Calculated properties

Crystal	Symmetry	Case	Method	Remark	Result
β-Ga2O3	C2/m	C on O's site next to Mg on Ga's site, in its lowest form at each charge	DFT-HSE06	the pair may not be bound; not checked against measurements	relaxation volume (charge -1, Fermi level at the valence band top) 8.9 Å³; relaxation volume (charge -1, Fermi level at the conduction band bottom) 1.5 Å³; slope of the formation energy with tensile biaxial strain in the (001) plane (charge -1, Fermi level at the valence band top) -308 meV/%; slope of the formation energy with tensile strain under uniaxial stress along [100] (charge -1, Fermi level at the valence band top) -136 meV/%
a-SiO2 slab with 4.1 surface OH per nm²	-	reaction O-H* + Ru(PhEt)(Et-chd) → O-Ru(PhEt)(Et-chd·H)* (Ru(PhEt)(Et-chd) = (1-ethyl-1,4-cyclohexadiene)(ethylbenzene)ruthenium) at a full inhibitor layer of acetic acid (bound by AcOH + OH* → C2H3O2* + H2O; 3.4 per nm²), 1.45 nm² periodic slab model	optB88-vdW//r2SCAN+rVV10	not checked against measurements; a spectator ligand has slipped on or left its metal; an unconfirmed saddle; one patch of a glass that a learned potential made; the slab has a lower form	transition-state energy (relative to the separated reactants) 1.63 eV; activation barrier (from the adsorbed state) 2.70 eV; shift of the transition-state energy by the inhibitor (inhibited less uninhibited surface, each at its best site) 2.80 eV
C	Fd-3m	diffusion of interstitial H, path: the lowest for long-range travel, charge -1	DFT-r2SCAN	this method missed its lab check	migration barrier at a hydrostatic volume change of -1.5% 2.444 eV; migration barrier at a hydrostatic volume change of +1.5% 2.481 eV; migration barrier at -2% biaxial strain in the (001) plane in the most favourable orientation 2.225 eV; migration barrier at +2% biaxial strain in the (001) plane in the most favourable orientation 2.394 eV; migration barrier at -1% strain under uniaxial stress along [110] in the most favourable orientation 2.486 eV; migration barrier at +1% strain under uniaxial stress along [110] in the most favourable orientation 2.457 eV
surface step MoI4* + SiI3* → MoI3* + SiI4* on the silicon-terminated (110) face of Mo3Si	-	-	rev-vdW-DF2	close to its periodic image, so may depend on the cell's size	Mo-I distance in the transition state (breaking bond) 3.33 Å; I-Si distance in the transition state (forming bond) 3.85 Å; magnitude of the transition state's imaginary frequency (rigid slab) 31 cm-1; net Bader charge on the adsorbate in the transition state -1.02 e; zero-point correction to the forward barrier -0.01 eV
silicon (100) surface in the 2×1 reconstruction with one hydrogen atom bonded to each dimer atom	-	C atom (in C2H5O; bonded to 3 H and C) of reacted MeCHO (turned into C2H5O (with H from the slab, on Si)), surface coverage 0.85 nm⁻²	PBEsol ΔSCF on r2SCAN+rVV10 geometries	other products may be lower	core-level C 1s binding energy (from the vacuum level of the adsorbate-free surface, calibrated to one measured line) 289.65 eV
SiBrCl adsorbate on the silicon-terminated (112) face of tetragonal-phase MoSi2	-	-	rev-vdW-DF2	-	shortest bond from adsorbate Si to surface Si 2.28 Å; shortest bond from adsorbate Si to surface Mo 2.54 Å; Cl-Si bond length within the adsorbate 2.10 Å; Si-Br bond length within the adsorbate 2.26 Å
bare W(110)	-	reaction [C5H14NSi]* + Mo(MeCp)(CO)2(NO) → MeCp* + [C5H14NSi]Mo(CO)2(NO)* (Mo(MeCp)(CO)2(NO) = dicarbonyl(methylcyclopentadienyl)(nitrosyl)molybdenum) at a full inhibitor layer of (dimethylamino)trimethylsilane (bound by SiMe3(NMe2) → SiC5H14N* + ½ H2; 2.0 per nm²), 1.48 nm² cell, gas at 10 Pa	transition-state theory on optB88-vdW//r2SCAN+rVV10	not checked against measurements; from a constrained structure, not a true saddle; with estimated vibrations	log10 of the rate constant of the reaction from the adsorbed state in s⁻¹ (250 °C) -24.5
a-InGaZnO4 cooled at a rate of 3 × 10¹² K/s	-	O atom (bonded to 3 In at 2.06 to 2.10 Å), quenched structure 7, no defects	DFT-r2SCAN	such values missed their lab check; a learned potential made the glass	quadrupole coupling C_Q of ¹⁷O 4.72 MHz; field-gradient asymmetry η 0.78
TiCl4 on hydroxylated m-HfO2 (-111) with 2.3 on-top OH, 2.3 bridging OH and 2.3 co-adsorbed H2O molecules per nm²	-	not dissociated, surface concentration 0.76E14 cm-2	r2SCAN+rVV10	partly dissociated, with a bond stretched by over 18%; a bond of the surface opens	net Bader charge on the adsorbate -0.45 e; vacuum level shift on adsorption 0.86 eV
reaction Mo((CH3)3CN)2(NH)* → Mo((CH3)3CN)2* + NH* on Mo/N-terminated β-Mo2N(001)	-	-	r2SCAN+rVV10//rev-vdW-DF2	this method puts whole depositions too far uphill; the program warned about an electronic state	reaction energy (each species adsorbed separately) -0.25 eV
pair of neutral Mn and Y atoms in vacuum	-	lowest electronic state found, relative to the separated-atom limit	scalar-relativistic PBE0	not checked against measurements	interaction energy (0.6 Å apart) 904.7 eV; interaction energy (0.7 Å apart) 527.5 eV; interaction energy (0.8 Å apart) 300.0 eV; interaction energy (0.9 Å apart) 173.5 eV; interaction energy (1 Å apart) 103.0 eV; interaction energy (1.1 Å apart) 62.30 eV
cyclo[CH(SiI2)CHCHCHCH](ads) on CoSi(100), Co/Si-terminated	-	-	RPBE//rev-vdW-DF2	the same calculation in rev-vdW-DF2 missed its lab check; a bond is so stretched that an adsorbate may be little more than its pieces	formation energy (against HI(g), SiH4(g), CH4(g) and H2(g)) 4.09 eV
S_Si at the (101) twin boundary of MnP-type NiSi	-	A = 1.01 nm² per solute	RPBE	not checked against measurements; the fracture surfaces are metastable	Rice-Wang change in the work of separation per solute atom (negative if embrittling) (solute left where the cleavage finds it) -1.55 eV
monoclinic HfO2, space group P21/c, doped with lanthanum (6.25% of cation sites) and containing 1.56% compensating oxygen vacancies	-	cell and ions relaxed to zero stress, single Hf30La2O63 SQS cell	r2SCAN+rVV10	-	density 9.907 g/cm³; effective polar phonon frequency 331 cm-1
the gas-phase reaction [InMe2Cl]2 → 2 InMe2Cl	-	-	a collision-limit estimate on ωB97M(2)//PBE0-D3(BJ)	not checked against measurements	log10 of an upper bound on the high-pressure rate constant in s⁻¹ (200 °C) 3.1; log10 of an upper bound on the high-pressure rate constant in s⁻¹ (300 °C) 5.8; log10 of an upper bound on the high-pressure rate constant in s⁻¹ (400 °C) 7.6
a free-standing (100) film of 6 cation layers cut from brookite (Pbca) TiO2	-	indexed on a 9.2 × 5.4 × 5.1 Å cell, with 3 H2O taken up on each face per 28 Å² cell	r2SCAN+rVV10	not checked against measurements	spacing between cation layers 1 and 2 (counted from the surface, mean of both faces) 2.326 Å; spacing between cation layers 2 and 3 (counted from the surface, mean of both faces) 2.215 Å; spacing between cation layers 3 and 4 (counted from the surface, mean of both faces) 2.352 Å